Computed values

Crystal  Space group  System  Theory  Computed electronic band gap [eV]
LaCoZn  P-62m  -  hybrid DFT (HSE06)  0.00
LaYAgCu  F4̄3m, #216  (110) face, 7.6 Å thick layer  hybrid DFT (HSE06)  0.00
V₂In  I4/mmm, #139  (100) face, 4.7 Å thick layer  PBEsol+DMFT  0.00
Pd3NiZn2  Cmmm  (010) surface, 6.3 Å film  hybrid DFT (HSE06)  0.00
Ti₃Ru  Fm3̄m, #225  (110) face, 8.8 Å thick layer  DFT (r2SCAN)  0.00
Nb₃CN₂  P6̄2m, #189  (101̄0) face, 17.8 Å thick layer  DFT (PBEsol)  0.00
TaMo₁₀  C2/m, #12  (100) face, 16.8 Å thick layer  hybrid DFT (HSE06)  0.00
Ti₄NbCN₄  I4/mmm, #139  -  hybrid DFT (HSE06)  0.00
TiNiAl2  P3m1  (11-20) surface, 7.0 Å film  BEEF-vdW  0.00
TaMoO₄  Cmmm, #65  (100) face, 10.4 Å thick layer  HISS  0.00
CuHg2GaTe2S2  C2  -  hybrid DFT (HSE06)  0.78
HfRuCoAl  F4̄3m, #216  (110) face, 6.5 Å thick layer  hybrid DFT (HSE06)  0.00
BaYLiSe3  P21/m  -  mBEEF  2.16
SnHg₃S₄  I4̄2m, #121  (100) face, 6.0 Å thick layer  hybrid DFT (HSE06)  2.67
InVSe₂  P6̄m2, #187  -  hybrid DFT (HSE06)  0.00
Mg₂ZrO₄  C2/m, #12  -  DFT (PBEsol)  3.88